reaction MoO2Br2(g) + 1/2 chd(g) → Mo(s) + 1/3 C6H6(g) + CO2(g) + 2 HBr(g), chd: 1,3-cyclohexadiene by ωB97M(2) with measured sublimation enthalpies (remark: the same calculation in ωB97M-V missed its lab check) => reaction enthalpy ΔH at T = 298 K 0.64 eV
the reaction Ru(acac)3(g) + 19/2 O3(g) → Ru(s) + 9 CO2(g) + 6 CO(g) + 21/2 H2O(g), acac: acetylacetonate by ωB97M(2) with measured sublimation enthalpies (remark: the same calculation in ωB97M-V missed its lab check) => reaction enthalpy ΔH at T = 298 K -75.05 eV
reaction Rh(EtCp)(cod)(g) + 15 (CH3)2NNH2(g) → Rh(s) + 15 CH3NCH2(g) + 15 HCN(g) + 51/2 H2(g), cod: 1,5-cyclooctadiene by ωB97M-V with measured sublimation enthalpies (remark: this method missed its lab check) => reaction enthalpy ΔH at T = 298 K 21.29 eV
conversion of gaseous IrH(PF₃)₄ + 1/4 CH₃CH₂I into solid iridium and the gaseous by-products 4 PF₃ + 1/2 CH₄ + 1/4 HI by ωB97M(2) with measured sublimation enthalpies (remark: the same calculation in ωB97M-V missed its lab check) => reaction enthalpy ΔH at T = 298 K 2.77 eV